DFT results

## Ag2AuGa8 (C2/m)
r2SCAN results
absorption of a small sphere in water (400 to 700 nm): 8.2 μm²/μm³
absorption of a small sphere in water (700 to 1350 nm): 2.1 μm²/μm³

## Y2Ir4CuGa3 (P-4m2)
r2SCAN results
absorption of a small sphere in water (400 to 700 nm): 15 μm²/μm³
absorption of a small sphere in water (700 to 1350 nm): 4.8 μm²/μm³

## Ca4AsP2 (I-42d)
r2SCAN results
absorption of a small sphere in water (400 to 700 nm): 2.7 μm²/μm³
absorption of a small sphere in water (700 to 1350 nm): 16 μm²/μm³

## SrPd2CuGa4 (R-3m)
r2SCAN results
absorption of a small sphere in water (400 to 700 nm): 26 μm²/μm³
absorption of a small sphere in water (700 to 1350 nm): 4.2 μm²/μm³

## Ba2RhCu2 (R-3m)
r2SCAN+rVV10 results
absorption of a small sphere in water (400 to 700 nm): 25 μm²/μm³
absorption of a small sphere in water (700 to 1350 nm): 9.8 μm²/μm³

## BaAu12 (I4/mmm)
r2SCAN results
absorption of a small sphere in water (400 to 700 nm): 27 μm²/μm³
absorption of a small sphere in water (700 to 1350 nm): 4.0 μm²/μm³

## YRh2Sn (I4/mmm)
r2SCAN results
absorption of a small sphere in water (400 to 700 nm): 15 μm²/μm³
absorption of a small sphere in water (700 to 1350 nm): 4.6 μm²/μm³

## Y2Pd5Ag (I4/mmm)
r2SCAN results
absorption of a small sphere in water (400 to 700 nm): 11 μm²/μm³
absorption of a small sphere in water (700 to 1350 nm): 2.7 μm²/μm³

## Mn2Pd4AlSn (R-3m)
r2SCAN results
absorption of a small sphere in water (400 to 700 nm): 28 μm²/μm³
absorption of a small sphere in water (700 to 1350 nm): 5.5 μm²/μm³

## Mg2ZrNbN4 (P2/m)
r2SCAN results
absorption of a small sphere in water (400 to 700 nm): 3.2 μm²/μm³
absorption of a small sphere in water (700 to 1350 nm): 19 μm²/μm³

## Sr2Pd3Ge (R-3m)
r2SCAN results
absorption of a small sphere in water (400 to 700 nm): 25 μm²/μm³
absorption of a small sphere in water (700 to 1350 nm): 6.5 μm²/μm³

## BiF4 (I41/amd)
r2SCAN results
absorption of a small sphere in water (400 to 700 nm): 3.0 μm²/μm³
absorption of a small sphere in water (700 to 1350 nm): 19 μm²/μm³

## PtAuZn2 (P4/mmm)
r2SCAN results
absorption of a small sphere in water (400 to 700 nm): 23 μm²/μm³
absorption of a small sphere in water (700 to 1350 nm): 2.8 μm²/μm³

## ErHg (Pm-3m)
r2SCAN results
absorption of a small sphere in water (400 to 700 nm): 16 μm²/μm³
absorption of a small sphere in water (700 to 1350 nm): 7.7 μm²/μm³

## MgIn3Ga3 (R-3)
r2SCAN results
absorption of a small sphere in water (400 to 700 nm): 3.3 μm²/μm³
absorption of a small sphere in water (700 to 1350 nm): 0.87 μm²/μm³

## La3Mg7In2 (R-3m)
r2SCAN results
absorption of a small sphere in water (400 to 700 nm): 19 μm²/μm³
absorption of a small sphere in water (700 to 1350 nm): 4.1 μm²/μm³